Simulation summary

InGaZnO4 in a low-density amorphous state at 4.75 g/cm³, O atom (bonded to 1 In, 1 Ga and 1 Zn; 3.03 Å from the defect) at an O vacancy (charge 0; the missing O was bonded to 1 In and 2 Ga; nearest metals Ga at 1.5 Å, In at 1.9 Å, Ga at 2.7 Å, Zn at 3.2 Å and Zn at 3.3 Å)
functional: HSE06 on r2SCAN geometries
remark: such values missed their lab check; a learned potential made the glass
¹⁷O C_Q: 5.36 MHz